According to r2SCAN ΔSCF on r2SCAN+rVV10 geometries, a surface Si atom (bonded to 4 Ni and Si, and to C of the adsorbate; 0.2 Å above the adsorbate-free surface's top heavy atom; one of 2 alike) beside intact adsorbed C2H2 on NiSi(010) (clean surface, Pnma indexing, b = shortest axis) (coverage 0.89 per nm²) (remark: its lab check passed, but had no case like this; the thin slab distorts; the surface is metastable, as it has a lower form) has a Si 2p3/2 core-level binding energy (CLBE, Fermi-level reference, aligned to one measured peak) of 99.21 eV, a ΔE_B(Si 2p3/2) relative to the substrate line of -0.36 eV, a Si 2p3/2 initial-state shift vs. the substrate line of -0.48 eV and a core-hole screening contribution to the Si 2p3/2 BE shift relative to the substrate signal of 0.12 eV.
At the r2SCAN ΔSCF on r2SCAN+rVV10 geometries level, a surface Si atom (bonded to H and 2 Si, and to P of the adsorbate; level with the adsorbate-free surface's top heavy atom) beside reacted PCl3 (split into Cl2P (on Si) and Cl (on Si)) on H/Si(100)-(2×1) (1 ML, one H per dimer atom) (coverage 0.85 per nm²) (remark: its lab check passed, but had no case like this; other products may be lower) shows a BE(Si 2p3/2) relative to E_vac of the surface prior to adsorption (single-line experimental calibration) of 104.24 eV, a ΔE_B(Si 2p3/2) relative to the substrate line of 0.39 eV, a Si 2p3/2 initial-state shift vs. the substrate line of 0.12 eV and a core-hole screening contribution to the Si 2p3/2 BE shift relative to the substrate signal of 0.27 eV.
At the PBEsol ΔSCF on r2SCAN+rVV10 geometries level, a surface Si atom (bonded to 3 O, and to O of the adsorbate; 1.2 Å below the adsorbate-free surface's top heavy atom) beside reacted CO2 (inserted into a surface Si-O bond) on amorphous SiO2 surface with OH at an areal density of 4.1 nm⁻² (coverage 0.69 per nm²) (remark: its lab check passed, but had no case like this; one small patch, and a learned potential made the glass; the surface is metastable, as it has a lower form; other products may be lower) shows a BE(Si 2p3/2) relative to E_vac of the surface prior to adsorption (single-line experimental calibration) of 109.01 eV and a ΔE_B(Si 2p3/2) relative to the substrate line of 0.42 eV.